HSE06 with spin–orbit coupling gives electrons in CuGaTe2 (P3m1) a (PF/τ)_max (600 K, abs(S) ≥ 100 μV/K) of 40 ×10¹⁰ W/(m K² s).

r2SCAN with spin–orbit coupling predicts that valence-band holes in ZrGeTe (P4/nmm) (remark: The undoped crystal's own electrons and holes change the coefficient by 10 μV/K or more up to 10²¹ per cm³ at 300 K, up to 10²¹ at 600 K and up to 10²¹ at 900 K, and the second set's often at heavier doping and lower temperature too. Those values, of which some even have their sign reversed, hang on the overlap, and on giving electrons and holes the same relaxation time. r2SCAN can close a real gap. HSE06 gives these bands no gap) has a maximum power factor per unit relaxation time (PF/τ) at 900 K of 1.1 ×10¹⁰ W/(m K² s).

r2SCAN with spin–orbit coupling predicts that valence-band holes in Ca11Al14O32 (C2) (remark: The holes are so heavy that they may hop rather than move in bands, which the calculation assumes) has a maximum power factor per unit relaxation time (PF/τ) at 900 K of 0.24 ×10¹⁰ W/(m K² s).

HSE06 with spin–orbit coupling predicts that valence-band holes in Na3InCl6 (P-31c) (remark: The holes are so heavy that they may hop rather than move in bands, which the calculation assumes) has a maximum power factor per unit relaxation time (PF/τ) at 600 K of 8.6 ×10¹⁰ W/(m K² s) and a maximum power factor per unit relaxation time (PF/τ) at 900 K of 8.8 ×10¹⁰ W/(m K² s).

r2SCAN with spin–orbit coupling gives valence-band holes in HgGeSe (C2/m) (remark: The undoped crystal's own electrons and holes change the coefficient by 10 μV/K or more up to 10²⁰ per cm³ at 300 K, up to 10²⁰ at 600 K and up to 10²⁰ at 900 K, and the second set's often at heavier doping and lower temperature too. Those values, of which some even have their sign reversed, hang on the overlap, and on giving electrons and holes the same relaxation time. r2SCAN can close a real gap. HSE06 gives these bands no gap) a maximum power factor per unit relaxation time (PF/τ) at 300 K of 0.47 ×10¹⁰ W/(m K² s).

r2SCAN with spin–orbit coupling predicts that valence-band holes in Mg2Te3O8 (C2/c) has a maximum power factor per unit relaxation time (PF/τ) at 600 K of 23 ×10¹⁰ W/(m K² s) and a maximum power factor per unit relaxation time (PF/τ) at 900 K of 26 ×10¹⁰ W/(m K² s).

HSE06 with spin–orbit coupling gives valence-band holes in Bi2Se2S (R-3m) a maximum power factor per unit relaxation time (PF/τ) at 600 K of 37 ×10¹⁰ W/(m K² s) and a maximum power factor per unit relaxation time (PF/τ) at 900 K of 63 ×10¹⁰ W/(m K² s).

r2SCAN with spin–orbit coupling predicts that holes in BiB3O6 (Pca21) has a maximum power factor per unit relaxation time (PF/τ) at 300 K of 18 ×10¹⁰ W/(m K² s), a maximum power factor per unit relaxation time (PF/τ) at 600 K of 33 ×10¹⁰ W/(m K² s) and a maximum power factor per unit relaxation time (PF/τ) at 900 K of 37 ×10¹⁰ W/(m K² s).

r2SCAN with spin–orbit coupling predicts that valence-band holes in ordered HgSe0.2S0.8 (P3m1) (remark: The undoped crystal's own electrons and holes change the coefficient by 10 μV/K or more up to 10¹⁹ per cm³ at 300 K, up to 10²⁰ at 600 K and up to 10²⁰ at 900 K, and the second set's often at heavier doping and lower temperature too. Those values, of which some even have their sign reversed, hang on the gap, and on giving electrons and holes the same relaxation time. r2SCAN can close a real gap) has a maximum power factor per unit relaxation time (PF/τ) at 300 K of 2.8 ×10¹⁰ W/(m K² s), a maximum power factor per unit relaxation time (PF/τ) at 600 K of 10 ×10¹⁰ W/(m K² s) and a maximum power factor per unit relaxation time (PF/τ) at 900 K of 21 ×10¹⁰ W/(m K² s).

HSE06 with spin–orbit coupling gives valence-band holes in Sr6Y2Al4O15 (C2) (remark: The holes are so heavy that they may hop rather than move in bands, which the calculation assumes) a maximum power factor per unit relaxation time (PF/τ) at 300 K of 5.0 ×10¹⁰ W/(m K² s), a maximum power factor per unit relaxation time (PF/τ) at 600 K of 6.1 ×10¹⁰ W/(m K² s) and a maximum power factor per unit relaxation time (PF/τ) at 900 K of 6.5 ×10¹⁰ W/(m K² s).

HSE06 with spin–orbit coupling predicts that holes in β-As2Te3 (R-3m) has a (PF/τ)_max (300 K, abs(S) ≥ 100 μV/K) of 14 ×10¹⁰ W/(m K² s).

HSE06 with spin–orbit coupling predicts that holes in PdGeS3 (C2/m) has a maximum power factor per unit relaxation time (PF/τ) at 300 K of 4.9 ×10¹⁰ W/(m K² s), a maximum power factor per unit relaxation time (PF/τ) at 600 K of 15 ×10¹⁰ W/(m K² s) and a maximum power factor per unit relaxation time (PF/τ) at 900 K of 28 ×10¹⁰ W/(m K² s).